Computed values

Mg3Si2O5(OH)4 (space group P31m)
functional: r²SCAN+rVV10
shear modulus μ: 35 GPa
Young's modulus (Y): 92 GPa
lab value: Mg3Si2O5(OH)4 (chrysotile): Young's modulus = 162 GPa (natural asbestos fibre, along fibre axis)

PaB2 (space group P6/mmm), non-spin-polarized
functional: r2SCAN meta-GGA
shear modulus μ: 203 GPa
Young's modulus (Y): 455 GPa

double perovskite Ca2AlTaO6
functional: r2SCAN meta-GGA
shear modulus μ: 112.8 GPa
Young's modulus (Y): 283 GPa

HfTaP (space group Pnma)
functional: r2SCAN meta-GGA
shear modulus μ: 109 GPa
Young's modulus (Y): 276 GPa

ScNbBO (space group Cmcm)
functional: DFT (PBE)
shear modulus μ: 147 GPa
Young's modulus (Y): 356 GPa

GdMgPd2 (space group Fm-3m)
functional: r2SCAN meta-GGA
shear modulus μ: 19.5 GPa
Young's modulus (Y): 55 GPa

BaZn2As2 (space group P-3m1)
functional: r²SCAN+rVV10
shear modulus μ: 35 GPa
Young's modulus (Y): 88 GPa

LaMnSbO (space group P4/nmm)
functional: r2SCAN meta-GGA
shear modulus μ: 37 GPa
Young's modulus (Y): 92 GPa

Li2AuBi (space group P-3m1)
functional: r2SCAN meta-GGA
shear modulus μ: 12 GPa
Young's modulus (Y): 32 GPa

SrAg4Si2 (space group Cmmm)
functional: r2SCAN meta-GGA
shear modulus μ: 34.9 GPa
Young's modulus (Y): 92 GPa

Cs3AgGe4 (space group Pmmn)
functional: r²SCAN+rVV10
shear modulus μ: 9 GPa
Young's modulus (Y): 24 GPa

Lu3Ga4Al5 (space group P4/mmm)
functional: r2SCAN meta-GGA
shear modulus μ: 63 GPa
Young's modulus (Y): 150 GPa

Co3Al2Si2 (space group Cmmm)
functional: r2SCAN meta-GGA
shear modulus μ: 108 GPa
Young's modulus (Y): 274 GPa

Ba2Sn3O7(OH)2 (space group P-1)
functional: r²SCAN+rVV10
shear modulus μ: 83 GPa
Young's modulus (Y): 206 GPa

HoAu4 (space group Pnma)
functional: DFT (PBE)
shear modulus μ: 27.1 GPa
Young's modulus (Y): 75 GPa

W2IrB2 (space group Pnnm)
functional: r2SCAN meta-GGA
shear modulus μ: 163 GPa
Young's modulus (Y): 423 GPa

ZnIn2SnSb4 (space group I-42m)
functional: r²SCAN+rVV10
shear modulus μ: 24 GPa
Young's modulus (Y): 63 GPa

EuRuIrAs2 (space group I-4m2)
functional: r2SCAN meta-GGA
shear modulus μ: 31 GPa
Young's modulus (Y): 84 GPa

CdZn9 (space group P-6m2)
functional: r2SCAN meta-GGA
shear modulus μ: 28 GPa
Young's modulus (Y): 73 GPa

Gd3AgGa5 (space group P-62m)
functional: r2SCAN meta-GGA
shear modulus μ: 48 GPa
Young's modulus (Y): 120 GPa

Au2In2Bi (space group P-3m1), no spin
functional: r2SCAN meta-GGA
shear modulus μ: 9 GPa
Young's modulus (Y): 26 GPa

ScCrB3 (space group Cmcm), no spin
functional: r2SCAN meta-GGA
shear modulus μ: 209 GPa
Young's modulus (Y): 483 GPa

diamond cubic Si (space group Fd-3m)
functional: DFT (PBE)
shear modulus μ: 62 GPa
Young's modulus (Y): 151 GPa
lab value: shear modulus = 64 GPa (300 K), Young's modulus = 161 GPa (polycrystal, polysilicon)

NbCoGe (space group Pnma)
functional: r2SCAN meta-GGA
shear modulus μ: 110.6 GPa
Young's modulus (Y): 284 GPa

V2CrC3 (space group P63/mmc)
functional: DFT (PBE)
shear modulus μ: 227 GPa
Young's modulus (Y): 548 GPa

Ba2IrPt2B2 (space group C2/m)
functional: r2SCAN meta-GGA
shear modulus μ: 57 GPa
Young's modulus (Y): 148 GPa

Mg2Ni3Si Laves phase
functional: r2SCAN meta-GGA
shear modulus μ: 83 GPa
Young's modulus (Y): 208 GPa

TmAu3 (space group Pmmn)
functional: DFT (PBE)
shear modulus μ: 31.5 GPa
Young's modulus (Y): 86 GPa

YbCuSb (space group P63/mmc), no spin
functional: r2SCAN meta-GGA
shear modulus μ: 38 GPa
Young's modulus (Y): 95 GPa

LuPt2B (space group P6_222)
functional: r2SCAN meta-GGA
shear modulus μ: 56 GPa
Young's modulus (Y): 153 GPa

trigonal potassium hexafluorogermanate
functional: r2SCAN meta-GGA
shear modulus μ: 17 GPa
Young's modulus (Y): 43 GPa

OsSi (space group Pm-3m)
functional: r²SCAN+rVV10
shear modulus μ: 147 GPa
Young's modulus (Y): 383 GPa